DFT results

Q: What does optB86b-vdW give for orthorhombic carbon diselenide (CSe2) [Cmce]?
A: The net spin moment is 0.0 μB per atom.

Q: What does DFT (r2SCAN) give for NbVO5 [Cc] (remark: without LO-TO splitting)?
A: The ω_max(Γ) is 1012 cm⁻¹.

Task: estimate the PBEsol, with HSE06's band energies result for cubic Cd3MgS4 [P-43m].
Answer: μ_amb 41 cm²/(V s)

Q: What does DFT (r2SCAN) give for rhombohedral BiSc2Sb [R-3m]?
A: The V/N is 26 A^3/atom.

Q: What does DFT (r2SCAN) give for orthorhombic MnBrF [Pmmn]?
A: The maximum atomic magnetic moment μ_max is 4.15 Bohr magnetons, the μ_0M_s is 0.00 T and the min(E_non-FM) − EFM is -29 meV per magnetic atom.

Q: What does r2SCAN+U give for Mg2MnSbO6 [P1]?
A: The calculated band-gap energy is 1.5 eV.

Task: estimate the r2SCAN+rVV10 result for the orthorhombic TaTe3(010) surface [Cmcm].
Answer: E_surf 0.2 J/m2

Q: What does DFT (r2SCAN) give for a (401) slab of cubic iridium monosilicide (IrSi) [P213]?
A: The E_surf is 1.6 J/m2.

Task: estimate the DFT-PBEsol result for Cu2HgSiSeS3 [Cm] (carriers: holes, per-atom: 0.1).
Answer: Tc at a hole doping level of 0.1 per atom 0.1 K, critical temperature for superconductivity in anisotropic theory under p-type doping of 0.1 holes per atom 0.2 K, EPC constant λ for p-type doping of 0.1 holes/atom 0.33 and logarithmically averaged phonon frequency ωln for hole doping of 0.1 per atom 13.3 meV

Task: estimate the DFT-PBEsol result for cubic Co7Mn [Fm-3m].
Answer: mean current spin polarization ⟨P⟩ (e-ph scattering only) 37 %, max. current spin polarization P_max over all directions (e–ph scattering only) 37 %, unsigned mean current spin polarisation with phonon scattering alone 37 % and ρel-ph (T = 300 K, lowest-resistivity direction) 22.88 μΩ·cm

Task: estimate the G0W0 with spin-orbit coupling result for rhombohedral Ca4TeS3 [R3m].
Answer: calculated band-gap energy 3.5 eV

Task: estimate the DFT (r2SCAN) result for NaBaB12 [Fm-3m].
Answer: calculated band-gap energy 0.0 eV